DFT results

Within r2SCAN+rVV10, initially bare Ge(100), with buckled dimers (p(2×2)), after adsorbing 12.5 I per nm² (1.28 nm² cell) (remark: a lower structure may exist; a rebuilt layer, which a real surface needn't reach) is found to have a broken backbonds per supercell of 14.
the originally bare (1$\bar{1}$02) face of alpha-Al$_2$O$_3$ with 0.8 oxygen atoms removed per square nanometer and 2 Br put in place of each (1.22 nm² cell) was studied in r2SCAN+rVV10, where its broken backbonds per supercell equals 0.